Computed values

[SevenNet-0 (machine-learned potential)] lutetium gallium oxide (LuGa3O6) in Cm: bulk modulus = 140 GPa
[DFT (PBE)] ordered Hf0.5Ti0.5SiO4 in P2: calculated band gap = 2.5 eV